Task: estimate the DFT (r2SCAN) result for a (100) slab of Ta₂FeO₆ (P4₂/mnm, #136) (d_slab = 9.6 Å) (remark: doubtful: it includes the strain energy of another functional's geometry).
Answer: surface formation energy 1.24 J/m2